A15 Ti3Ir [Pm-3n] was studied in DFT-LDA, where its electronic density of states near the Fermi level (within about 0.4 eV) equals 1.372 states/eV per atom.